Within AM05, HfS (P63/mmc) is found to have a density of electronic states g(E) within roughly 0.2 eV on either side of the Fermi level of 0.303 states/eV per atom and a Fermi velocity averaged over the Fermi surface of 4.979 10⁵ m/s.

Within PBEsol+DMFT, ordered MoSi₀.₇₅Ge₀.₂₅ (C2/m) is found to have a largest persistent d-electron local moment in the paramagnet of 0.146 μ_B, a max. d-shell μ_inst of 1.750 μ_B and a quasiparticle mass renormalisation of 1.136.

AgFeSb (P4/nmm) was studied in optB86b-vdW (remark: doubtful: it includes the strain energy of another functional's geometry), where its ΔH_f equals 0.1 eV per atom.

ScAg₅Si (P4/mmm) was studied in SOGGA, where its volume equals 18 Å³ per atom.